{"compound": "Cu2O4Sr", "space_group": "I41/a", "method": "r2SCANh", "calculated least direct gap [eV]": 1.94, "calculated band gap with spin-orbit coupling [eV]": 1.94, "density [g/cm³]": 5.57, "energy above competing phases [meV/atom]": -39}
{"compound": "InMgPt", "space_group": "F-43m", "method": "r2SCAN, from the optical spectrum", "plasma energy of the free electrons [eV]": 7.21}
{"compound": "AlF6Ga", "space_group": "R32", "method": "DFT (r2SCAN)", "lattice thermal conductivity in its best direction at 300 K by the Boltzmann equation in r2SCAN [W/(m K)]": 10.83}
{"compound": "CaSc4B4ON2", "space_group": "P3m1", "method": "DFT (r2SCAN)", "shear modulus [GPa]": 157, "Young's modulus [GPa]": 367}
{"compound": "Li2MgSiO4", "space_group": "I-4", "method": "DFT (r2SCAN)", "magnetic moment [μB per atom]": 0.00}
{"compound": "lutetium pyrosilicate", "space_group": "P21/c", "method": "r2SCAN, Reuss's bound at 300 K", "Reuss bulk modulus at 300 K by r2SCAN [GPa]": 149.6}
{"compound": "rhombohedral LaFeO3", "space_group": "R-3c", "method": "hybrid DFT (HSE06)", "calculated least direct gap [eV]": 3.73, "density [g/cm³]": 6.69, "energy above competing phases [meV/atom]": 8, "experiment": "LaFeO3 (orthorhombic, Pnma): density 6.63 g/cm³"}
{"compound": "Te2TlY", "space_group": "R-3m", "method": "r2SCAN+rVV10", "magnetic moment [μB per atom]": 0.00}
{"compound": "Ba2La2O12Ta2Ti", "space_group": "R-3", "method": "DFT (r2SCAN)", "volume [Å³ per atom]": 13.7}
{"compound": "BBiCu2S4", "space_group": "P3121", "system": "(11-21)-oriented surface", "method": "DFT (r2SCAN)", "surface energy [J/m²]": 0.35}
{"compound": "Al2InSb3", "space_group": "Imm2", "method": "DFT (r2SCAN)", "electronic permittivity by r2SCAN": 11.29}
{"compound": "Au2BaLa2Sb4Zn", "space_group": "I-42d", "method": "r2SCAN+rVV10", "formation energy [eV per atom]": -0.94}
{"compound": "scandium arsenate", "space_group": "Cmmm", "method": "DFT (r2SCAN)", "volume [Å³ per atom]": 10.6}
{"compound": "molybdenum sesquioxide", "space_group": "Pbcn", "method": "r2SCAN+U", "magnetic moment [μB per atom]": 0.00}
{"compound": "delafossite CuO2Rh", "system": "temperature: 300", "method": "r2SCAN+U", "lattice thermal conductivity along c at 300 K by the Boltzmann equation in r2SCAN+U [W/(m K)]": 66.99}
{"compound": "CeLi2P2", "space_group": "P-3m1", "method": "r2SCAN+rVV10", "shear modulus [GPa]": 38, "Young's modulus [GPa]": 93}